DFT results

- Cs2RbKCl2F2 (P2/m): HSE06 theoretical band-gap energy 6.5 eV
- tetragonal Al₆P₅As (P4̄m2, no. 115): RS-DDH theoretical band-gap energy 2.1 eV
- tetragonal intermetallic WRh₄ (I4/mmm, no. 139): PBEsol elastic stiffness c33 471.5 GPa, elastic stiffness c44 188.7 GPa, ν_VRH 0.275, polycrystalline longitudinal sound velocity 5.933 km s⁻¹, polycrystalline transverse sound velocity 3.308 km s⁻¹, Debye temperature from elastic constants 455.5 K
- tetragonal intermetallic BaMn₂Bi₂ (I4/mmm, no. 139), at 0.5 GPa: optB86b-vdW volume per atom 28 Å^3/atom